Computed values

Compound; Space group; System; Functional; Remark; Result
AgAl₃As₂Te₂; P4̄m2; hole transport; r2SCAN + spin-orbit coupling; The undoped crystal's own electrons and holes change the coefficient by 10 μV/K or more up to 10¹⁸ per cm³ at 900 K, and the second set's often at heavier doping and lower temperature too. Those values hang on the gap, and on giving electrons and holes the same relaxation time. r2SCAN usually makes a gap too narrow. HSE06 gives these bands a gap of 1.46 eV; "thermopower at 600 K for a doping level of 1e+18 cm⁻³ 715 uV/K; thermopower at 600 K for a doping level of 1e+19 cm⁻³ 516 uV/K; thermopower at 600 K for a doping level of 1e+20 cm⁻³ 318 uV/K; thermopower at 600 K for a doping level of 1e+21 cm⁻³ 118 uV/K"
Ti₄Ge₃Si; P2₁/m; -; r2SCAN; -; phonon energy at which the cumulative resistivity at 77 K reaches 50% of its total 19 meV